EuBi2O4I (space group P4/mmm); r2SCAN; m$_{e}$* (DOS) 9.5 m_e; effective density of states at the conduction band edge at 300 K 7.4e+20 cm⁻³; energy separation to the next conduction band of the same spin 1.14 eV; hole mass 0.95 m_e; effective hole mass for density of states calculations 3.7 m_e; valence-band effective DOS at 300 K 1.8e+20 cm⁻³
Mg5Ag4Al4 (space group I4/m); r2SCAN; CIE 1976 lightness 90; CIELAB a* -2; b* -1; CIELAB chroma C* 2
monoclinic Ru$_{2}$La$_{3}$Ge$_{4}$ (space group No. 12), 99Ru Mössbauer spectroscopy; r2SCAN; ruthenium isomer shift referenced to metallic ruthenium -0.40 mm/s; electric quadrupole interaction parameter eQV_zz for ruthenium 0.19 mm/s; principal EFG component V$_{zz}$ at the Ru site 2.41 ×10²¹ V/m²; EFG asymmetry (Ru) 0.00
rhombohedral Bi$_{3}$Rh$_{2}$ (space group No. 167); r2SCAN; number of electrons in occupied 4d states per Rh atom 8.5; centre of gravity of the occupied Rh 4d states with respect to the Fermi energy -2.54 eV; number of electrons in occupied 6s states per Bi atom 1.8; centre of gravity of the occupied Bi 6s states with respect to the Fermi energy -11.19 eV; number of electrons in occupied 6p states per Bi atom 3.1; centre of gravity of the occupied Bi 6p states with respect to the Fermi energy -3.12 eV
tetragonal InTa$_{3}$ (space group No. 123); r2SCAN; DOS at E$_{F}$ 0.49 per eV per atom
monoclinic WMgCa$_{2}$O$_{6}$ (space group No. 12); r2SCAN; elastic tensor component C$_{46}$ 3.4 GPa
orthorhombic PdSr$_{2}$Si$_{3}$ (space group No. 69); r2SCAN; formation enthalpy -0.7 eV atom⁻¹
Ba2CdIrO6 (space group Fm-3m); r2SCAN; spacing between the uppermost valence band and the next one of like spin 0.00 eV
tetragonal PdVZr$_{2}$N (space group No. 123); r2SCAN; number of electrons in occupied 2p states per N atom 4.1; centre of gravity of the occupied N 2p states with respect to the Fermi energy -5.27 eV
monoclinic GaAg$_{2}$Se$_{2}$S (space group No. 9); r2SCAN; formation enthalpy -0.4 eV atom⁻¹
SrAg3Au9 (space group C2/m); r2SCAN; spectral reflectance R(λ) at 450 nm 48 %; spectral reflectance R(λ) at 550 nm 69 %; spectral reflectance R(λ) at 633 nm 75 %; spectral reflectance R(λ) at 650 nm 76 %
rhombohedral BiLa$_{3}$Rb$_{4}$S$_{8}$ (space group No. 166); r2SCAN+rVV10 shifted to the HSE06 gap; long-wavelength refractive index 2.25; clamped-ion dielectric permittivity ε(∞) 5.07; real part of the complex refractive index at 589 nm 2.38; static electronic birefringence 0.140; 589 nm birefringence 0.181; Abbe number (ν$_{d}$) 13
monoclinic Pt$_{6}$RhNb$_{2}$ (space group No. 12); r2SCAN; rigidity modulus 107 GPa; elastic modulus (E) 282 GPa; Poisson ratio 0.32; density 17.4 g cm⁻³; bulk modulus of elasticity 261 GPa; A^U 0.38
C6H9N7O3 (space group P-1); HSE06; calculated direct gap E$_{g}$^dir 3.34 eV; calculated band gap with SOC 3.26 eV
hexagonal AlPdNiLa (space group No. 186); r2SCAN; real permittivity ε′ at 633 nm 0.19; imaginary part of the dielectric constant at a wavelength of 633 nm 16
tetragonal AgPd$_{3}$Ti$_{2}$ (space group No. 123); r2SCAN; λ at the reflectance dip 470 nm; reflectance at the dip 40 %